Calculated properties

Q: What does r2SCAN ΔSCF on r2SCAN+rVV10 geometries give for a C atom (in C4CrO4; bonded to O and Cr, and to 2 Rh of the surface) of reacted Cr(CO)6 (split into C4CrO4 (on Rh) and 2 × CO (on Rh)) on clean Rh(111) (coverage 1.01 per nm²) (remark: its lab check passed, but had no case like this; other products may be lower)?
A: The core-level C 1s binding energy (from the Fermi level, calibrated to one measured line) is 285.14 eV.

Q: What does ωB97M-V//ωB97X-D3(BJ) give for the gas-phase dissociation Pt(MeCp)Me2(NH2)⁻ (rearranged) → PtMe2(NH2)⁻ + MeCp (remark: not checked against measurements)?
A: The dissociation energy at 0 K is 1.49 eV.

Q: What does ωB97M-V//ωB97X-D3(BJ) give for the gas-phase dissociative ionization e⁻ + W(CO)5(thf) → W(CO)4(thf)⁺ + CO + 2 e⁻ (thf: tetrahydrofuran) (remark: not checked against measurements; far from the other functionals)?
A: The thermochemical threshold energy at 0 K is 8.33 eV.

Q: What does r2SCAN molecular dynamics give for one impact of a neutral 50 eV Ar atom on amorphous SiO2 (1.4 free OH nm⁻²) (incident at 30° from the normal, on a line that passes 1.65 Å from O 0.6 Å below the top and 1.90 Å from Si 1.2 Å below the top, slab at 0 K, depths below the host's highest atom, negative above it) (remark: one trajectory, not a mean; a learned potential made the glass)?
A: The kinetic energy of the slab (at 0.8 fs) is 0.00 eV, the kinetic energy of the slab (at 5 fs) is 0.00 eV, the kinetic energy of the slab (at 9.2 fs) is 0.01 eV, the kinetic energy of the slab (at 13.5 fs) is 0.24 eV, the kinetic energy of the slab (at 17.8 fs) is 1.45 eV and the kinetic energy of the slab (at 22.3 fs) is 2.62 eV.

Task: estimate the ωB97M-V//ωB97X-D3(BJ) result for the reactant complex of the gas-phase protolysis Cu(P(CH3)3)(acac) + HCl → Cu(P(CH3)3)Cl + Hacac (singlet; Hacac: acetylacetone (enol), acac: acetylacetonate) (remark: not checked against measurements).
Answer: enthalpy at 298 K relative to the separated reactants -56.7 kJ/mol

Task: estimate the DFT-r2SCAN result for an O atom (bonded to 1 In, 1 Ga and 1 Zn; 2.75 Å from the defect) at an O vacancy holding one H (charge +1; as H on metal; the missing O was bonded to 2 Ga and 1 Zn; nearest metals Ga at 1.8 Å, Zn at 2.2 Å, Ga at 2.9 Å, Zn at 3.1 Å and Zn at 3.2 Å) in non-crystalline In–Ga–Zn oxide with [In]:[Ga]:[Zn] = 1:1:2 (remark: such values missed their lab check; a learned potential made the glass; includes a lasting rearrangement of the glass).
Answer: quadrupole coupling C_Q of ¹⁷O 5.96 MHz and field-gradient asymmetry η 0.38

Q: What does DFT (LDA) give for Nb-substituted perovskite KTaO3 (1 Nb on Ta sites per 8 formula units) (stress-free, space group Pm-3m) (remark: not checked against measurements)?
A: The calculated band gap is 1.98 eV.

Task: estimate the r2SCAN molecular dynamics result for the recoil ejection of Mo from the surface of initially bare Mo(100), then modified (added F: 10.1 per nm²) (kick along the outward normal to the Mo atom, which has 9 Mo-Mo and 2 Mo-F bonds to the surface and lies 1.43 Å below the highest atom, 0.79 nm² cell at 0 K) (remark: this method missed its lab check on differences between elements' cohesive energies; it probably has to squeeze past another atom; from the kinematics of one elastic head-on hit from behind, so not a sputtering threshold).
Answer: minimum He ion energy to give the threshold recoil 60.9 eV, minimum Ne ion energy to give the threshold recoil 16.3 eV, minimum Ar ion energy to give the threshold recoil 11.3 eV, minimum Kr ion energy to give the threshold recoil 9.40 eV, minimum Xe ion energy to give the threshold recoil 9.59 eV and minimum electron energy to give the threshold recoil 313 keV

Task: estimate the DFT-HSE06 result for Si on Zr's site next to Ti on Zr's site in monoclinic ZrO2 (space group P21/c) (charge +1, spin 1/2, about C1 symmetry, nucleus: O with 3 Zr at 2.03 to 2.21 Å, 2.79 Å from the atom with the most spin) (remark: a lower, rearranged state exists).
Answer: net p spin on the atom (in its PAW sphere) 0.020 electrons

Q: What does HSE06 on r2SCAN geometries give for an In atom (bonded to 5 O; 2.76 Å from the defect) at interstitial H (charge -1; as a hydroxyl; nearest metals In at 2.8 Å, In at 2.8 Å, In at 3.0 Å, In at 3.0 Å and In at 3.2 Å) in amorphous indium gallium oxide with an atomic In:Ga ratio of 2:1 (remark: such values missed their lab check, which had only other elements; a learned potential made the glass; metals trap two of the electrons, and in HSE06 such forms are almost never as stable as charge +1; includes a lasting rearrangement of the glass)?
A: The quadrupole coupling C_Q of ¹¹⁵In is -229 MHz.

Q: What does PBE0-D3(BJ)//ωB97X-D3(BJ) give for the gas-phase ligand-exchange reaction BCl2CH2CH3 + Zn(C2H5)2 → BCl(CH2CH3)2 + Zn(C2H5)Cl (remark: not checked against measurements)?
A: The reaction enthalpy at 298 K is -93.5 kJ/mol.

Task: estimate the HSE06-D3(BJ)//r2SCAN+rVV10 result for the reaction Al* + 3 F* + en(g) → Al vacancy + AlF3(en)(g) (en = ethylenediamine) at a top Al atom (originally bonded to 6 F) on alpha-AlF3 (01-12), 6-fold coordinated site (1.92 nm² cell) (remark: not checked against measurements).
Answer: overall reaction energy per atom removed 3.21 eV

Task: estimate the DD-PBE0 on HSE06 geometries result for N on O's site next to interstitial Cu in monoclinic HfO2 (space group P21/c) (charge -1, spin 1/2, on the O site with 4 Hf at a mean 2.20 Å, about C1 symmetry, nucleus: O with 1 Cu at 1.97 Å and 3 Hf at 2.10 to 2.20 Å, 1.97 Å from the atom with the most spin) (remark: this charge is never the stable one).
Answer: isotropic ¹⁷O hyperfine coupling a -22.9 MHz, axial ¹⁷O hyperfine coupling b (A∥ = a + 2b) -10.5 MHz, quadrupole coupling eQVzz/h of ¹⁷O -1.82 MHz and net spin on the atom (in its Voronoi cell) 0.064 electrons

Task: estimate the DFT-r2SCAN result for interstitial O in hexagonal lanthanum oxide (charge 0, at a 6-fold site of O, Ci but nearly C2h symmetry, atom: the defect's O, with 1 O and 4 La as neighbours).
Answer: on-site force constant (stiffest axis, with all other atoms held) 27.8 eV/Å², on-site force constant (middle axis, with all other atoms held) 7.42 eV/Å² and on-site force constant (softest axis, with all other atoms held) 4.49 eV/Å²

Task: estimate the B3LYP-D4/C-PCM result for the first transition state in the aqueous acid hydrolysis of the Si-O bond of Si(OH)2F-OSi(OH)3 (a cluster model of SiO2) with H3O⁺ (6 further explicit waters, etchant at 1 mol/L, associative path; at this point: Si-O forms and H transfer).
Answer: Si-O distance (bond to the leaving group) 1.646 Å, magnitude of the imaginary frequency 606 cm-1, Si-O distance (forming bond) 1.941 Å and angle between the forming bond and the bond to the leaving group 84 degrees

Q: What does DFT-PBEsol give for the band of the rock of CH3 bonded to Zn (2 modes per cell) at the reacting site after the step Zn(CH3)2(g) + H* → ZnCH3* + CH4(g) (at a surface P atom; with one H on each dimer) on H/In0.5Ga0.5P(001)-2×2 (1.3 nm² cell) (remark: the product may have lower forms)?
A: The harmonic wavenumber (intensity-weighted mean) is 669 cm-1.

Task: estimate the r2SCAN+rVV10 result for the reaction O-H* + Zr(NMe2)4 → O-Zr(NMe2)3* + HNMe2 (first ligand exchange) on OH-functionalized amorphous InGaZnO4 (6.9 groups/nm²) (1.16 nm² cell) (remark: crowded by its periodic images; one patch of a glass that a learned potential made).
Answer: zero-point correction to the adsorption energy before reaction 0.00 eV

Q: What does DFT-PBEsol give for the band of the antisymmetric Si-C stretch of CH3 bonded to Si (mixed with the rock of CH3 bonded to Si; the higher in wavenumber of 2 such; one mode per cell) at the reacting site after the step SiMe3Cl → SiMe3* + Cl* on bare p(2x2) Si(100) slab with buckled Si–Si dimers (1.2 nm² cell) (remark: the product may have lower forms)?
A: The harmonic wavenumber is 725 cm-1.

Q: What does a mean-field microkinetic model on r2SCAN+rVV10//rev-vdW-DF2 (worse than guessing on published processes) give for thermal ALD W on W(110), pulse sequence WBr5 → 1,3-cyclohexadiene (doses: 10 Pa for 2 s then 100 Pa for 10 s, with 5 s purges, chd: 1,3-cyclohexadiene) (remark: this model missed its lab check; no growth of W; that may be false, as this functional puts deposition too far uphill)?
A: The net W growth per cycle (100 °C) is 0.00 atoms/nm², the net W growth per cycle (200 °C) is 0.00 atoms/nm², the net W growth per cycle (300 °C) is 0.00 atoms/nm² and the net W growth per cycle (400 °C) is 0.00 atoms/nm².

Task: estimate the transition-state theory on RPBE with r2SCAN+rVV10's prefactor result for the W monomer on Cu(111) with a quarter of the first-layer atoms replaced by Mg (remark: not checked against measurements; functionals disagree on its spin; the added element's arrangement is assumed; the prefactor is assumed, and may be tenfold off).
Answer: rate per path of exchange with a surface atom (25 °C) 4800 s⁻¹, rate per path of exchange with a surface atom (100 °C) 270000 s⁻¹, rate per path of exchange with a surface atom (250 °C) 2.7e+07 s⁻¹ and rate per path of exchange with a surface atom (400 °C) 3.4e+08 s⁻¹

Task: estimate the DD-PBE0 on HSE06 geometries result for a pair made of a vacancy on the O sublattice and a vacancy on the O sublattice in zircon (ZrSiO4) (charge -1, spin 1/2, about C2 symmetry, nucleus: Zr with 6 O at 2.23 to 2.32 Å, with the most spin) (remark: this charge is never the stable one).
Answer: net spin on the atom (in its Voronoi cell) 0.745 electrons

Task: estimate the DFT-HSE06 result for F substituting for P in InAlP2 (space group P-4m2, tetragonal) (with the pure elements as reservoirs) (remark: not checked against measurements).
Answer: formation energy with Fermi level in mid gap -1.78 eV, most stable charge with Fermi level in mid gap 0.00 e, formation energy with Fermi level at valence band top (charge +2) -3.19 eV, formation energy with Fermi level at valence band top (charge 0) -1.78 eV and formation energy with Fermi level at valence band top (charge -2) 2.53 eV

Task: estimate the HSE06 (relaxed in HSE06) + transition-state theory with r2SCAN prefactors result for H at an interstitial site in amorphous In-Si-Zn oxide (In:Si:Zn = 3:1:2 at. ratio) (145-atom sample no. 6) (remark: a learned potential made the glass; the activation energy is too high, to judge by measurements on In-Ga-Zn oxides).
Answer: log10 of the defect's diffusivity in cm²/s (charge +1, at 100 °C) -16.1, log10 of the defect's diffusivity in cm²/s (charge +1, at 200 °C) -13.1, log10 of the defect's diffusivity in cm²/s (charge +1, at 300 °C) -11.1 and log10 of the defect's diffusivity in cm²/s (charge +1, at 400 °C) -9.8

Task: estimate the rev-vdW-DF2 result for MoI4 adsorbed on the Si-terminated Mo3Si(110) surface precovered with 17.7 Si atoms/nm² (1.35 nm² cell) (remark: this method missed its lab check on clean surfaces; the surface itself rearranges; the search may have missed a lower arrangement of the layer).
Answer: adsorption energy (negative if bound) -3.40 eV